DFT results

Calculations on threefold oxygen vacancy next to the dopant in Sn-doped HfO2 at Δμ(O) = −3 eV with r2SCAN (Freysoldt) yield a thermodynamic trap depth for the first electron of 2.06 eV, an effective U of -0.531 eV and a binding energy E_bind of 0.379 eV.